HSE gives the Ba–Ta complex (Ba_Hf–Ta_Hf) in monoclinic HfO2 in P21/c, no. 14 (total magnetization (μB): 0 for q = +1, 1 for q = 0) (remark: one charge is never the lowest (negative U); such values missed their lab check) an effective phonon energy (charge +1, along the +1/0 configuration coordinate) of 46 meV, a relaxation energy (charge 0, from the geometry of charge +1) of 4.02 eV, a Huang Rhys factor (charge 0, from the geometry of charge +1) of 130 and an effective phonon energy (charge 0, along the +1/0 configuration coordinate) of 30 meV. DD-r²SCAN gives Fe on Ga's site next to interstitial F in wurtzite GaN in P63mc (net spin 3 μB at charge +1 and 4 μB at charge 0, in a metastable form at charge 0) (remark: the same atoms are lower as another defect; may be a broken-symmetry spin state; the pair isn't bound at some charges; such values missed their lab check) an effective phonon energy (charge +1, along the +1/0 configuration coordinate) of 29 meV, a relaxation energy (charge 0, from the geometry of charge +1) of 0.77 eV, a Huang Rhys factor (charge 0, from the geometry of charge +1) of 21, an effective phonon energy (charge 0, along the +1/0 configuration coordinate) of 32 meV and an emission width at 0 K (electron capture at charge +1) of 0.44 eV. HSE predicts that a vacancy of Zn in ZnTe in F-43m (net spin 1 μB at charge -1 and 0 μB at charge -2) (remark: such values missed their lab check) has an effective phonon energy (charge -1, along the -1/-2 configuration coordinate) of 8 meV, a relaxation energy (charge -2, from the geometry of charge -1) of 0.15 eV, a Huang Rhys factor (charge -2, from the geometry of charge -1) of 13, an effective phonon energy (charge -2, along the -1/-2 configuration coordinate) of 10 meV and an emission width at 0 K (electron capture at charge -1) of 0.12 eV. DD-r²SCAN gives the Al–H complex (Al_Zr–H_i) in ordered Hf0.5Zr0.5O2 in Pc, no. 7 (total magnetization (μB): 1 for q = +1, 0 for q = 0) (remark: the same atoms are lower as another defect; such values missed their lab check) an effective phonon energy (charge +1, along the +1/0 configuration coordinate) of 31 meV, a relaxation energy (charge 0, from the geometry of charge +1) of 1.48 eV, a Huang Rhys factor (charge 0, from the geometry of charge +1) of 38, an effective phonon energy (charge 0, along the +1/0 configuration coordinate) of 34 meV and an emission width at 0 K (electron capture at charge +1) of 0.58 eV.